First-principles data

## CoFeLa$_{2}$O$_{6}$ (No. 148)
HSE12 results
net moment: 0.50 μB/atom

## Ir5Co (Pm)
r2SCAN meta-GGA results
net moment: 0.46 μB/atom

## Co$_{3}$ZrHf$_{2}$ (110) surface (No. 123), 8.8 Å thick film
DFT (PBEsol) results
remark: doubtful
net moment: 0.05 μB/atom

## CuCo$_{3}$Pd$_{4}$O$_{8}$ (No. 166)
HSE06 hybrid DFT results
net moment: 0.13 μB/atom

## LiTiCo4Si2 (P4/mmm)
DFT (PBEsol) results
net moment: 0.11 μB/atom

## AlAgCo$_{2}$ (11$\bar{2}$0) surface (No. 187), 6.7 Å thick film
DFT (PBEsol) results
net moment: 0.55 μB/atom

## MnCu$_{4}$Se$_{4}$ (No. 121)
HSE06 hybrid DFT results
net moment: 0.34 μB/atom

## InMn (No. 123)
HISS results
net moment: 2.20 μB/atom

## DySI (No. 59)
HLE17 results
remark: not the ground state
net moment: 1.67 μB/atom

## Co$_{2}$Mo (10$\bar{1}$0) surface (No. 194), 8.0 Å thick film
MS1 results
net moment: 0.94 μB/atom

## Ti$_{2}$WHfO$_{8}$, (100) surface slab, approximately 10 Å in thickness, {100}-oriented with respect to the parent tetragonal axes
DFT (PBEsol) results
net moment: 0.13 μB/atom

## CrNb$_{4}$N$_{5}$ (110) surface (No. 87), 9.7 Å thick film
DFT (PBEsol) results
net moment: 0.17 μB/atom

## AuCoBaP (100) surface (No. 129), 7.6 Å thick film
BEEF-vdW results
net moment: 0.00 μB/atom

## Nb2VSe4 (C2/m)
DFT-LDA results
remark: not the ground state
net moment: 0.31 μB/atom

## sigma-nickel pyrophosphate (010) surface, 9.8 Å thick film
DFT (PBEsol) results
remark: not the ground state
net moment: 0.36 μB/atom

## AgCeGe, (11$\bar{2}$0) surface slab, ~9 Å thick, outermost Ce replaced by Gd
DFT (PBEsol) results
remark: doubtful
net moment: 1.33 μB/atom

## ZrTiSn, (001) film, about 8 Å thick (on the ordered crystal's own axes)
PBEsol+SOC results
net moment: 0.15 μB/atom

## MnSrSb$_{2}$ (No. 129)
DFT (PBEsol) results
remark: not the ground state
net moment: 0.87 μB/atom

## InCo (No. 191)
HSE06 hybrid DFT results
net moment: 0.85 μB/atom

## Ga$_{6}$NiCo$_{5}$ (010) surface (No. 65), 6.0 Å thick film
r2SCAN meta-GGA results
net moment: 0.29 μB/atom

## Ni$_{5}$Pt$_{4}$, (100) surface slab, ~8 Å thick ({110} of the parent cubic lattice), outermost Ni replaced by Fe
HSE06 hybrid DFT results
remark: doubtful: the cells may be in different spin or electronic states, so their differences needn't come from the stated change
net moment: 1.23 μB/atom

## C14 Fe$_{2}$Hf (10$\bar{1}$0) surface, 4.2 Å thick film
r²SCAN+rVV10 results
net moment: 1.53 μB/atom

## TiLiRb$_{2}$Cl$_{6}$ (10$\bar{1}$0) surface (No. 164), 12.1 Å thick film
DFT (PBEsol) results
net moment: 0.10 μB/atom

## Fe2IrRh6 (C2/m), (001) surface, 6.4 Å film
r2SCAN meta-GGA results
remark: doubtful
net moment: 1.12 μB/atom

## orthorhombic copper germanate, free-standing 2D crystal, 1-layer-thick film
rVV10 results
remark: not the ground state
net moment: 0.20 μB/atom

## Cu$_{2}$AgRu (11$\bar{2}$0) surface (No. 156), 8.0 Å thick film
DFT-LDA results
net moment: 0.00 μB/atom

## Bi$_{2}$Mn$_{2}$Ba (101) surface (No. 139), 8.6 Å thick film
r2SCAN meta-GGA results
remark: not the ground state
net moment: 1.95 μB/atom

## Pt$_{5}$Fe$_{4}$Nb (No. 123)
DFT (PBEsol) results
net moment: 1.28 μB/atom

## Pd$_{3}$VTi$_{4}$ (110) surface (No. 123), 4.1 Å thick film
r2SCAN meta-GGA results
net moment: 0.43 μB/atom

## TiCr2Te6 (C2/m)
HSE06 hybrid DFT results
net moment: 0.61 μB/atom

## Al$_{2}$CoTi, (11$\bar{2}$0) surface slab, ~8 Å thick, indexed on the ordered crystal's axes, outermost Al replaced by Ga
r2SCAN meta-GGA results
remark: doubtful: the run may have ended in a false, metastable or unconverged electronic or spin state
net moment: 0.54 μB/atom

## GdCuGe (P63/mmc), (11-20) surface, 4.2 Å film
PBEsol+SOC results
net moment: 2.33 μB/atom